First-principles data

crystal & case & functional & remark & result \\
\hline
amorphous As2Se3 & one CO molecule, at one cell's bottleneck, centred 2.17 Å from the nearest atom of the undisturbed glass, closest contact C to Se 3.07 Å & PBE0-D3(BJ) on r2SCAN+rVV10 geometries & not checked against measurements; a learned potential made the glass & bottleneck energy of the easiest permeation path through the glass, relative to the permeant in vacuum 0.31 eV; overall diffusion barrier along the optimal minimum-energy path (MEP) through the glass, referenced to the lowest-energy site 0.58 eV \\
GeSe₂ in the amorphous state & one He atom & PBE0-D3(BJ) on r2SCAN+rVV10 geometries & not checked against measurements; a learned potential made the glass & median permeation barrier over 5 cells (highest point on the lowest-barrier path through the glass, relative to the free gas) 0.25 eV; median Ea for diffusion (highest transition state on the easiest route through the glass vs. the most stable site, n = 5 cells) 0.29 eV \\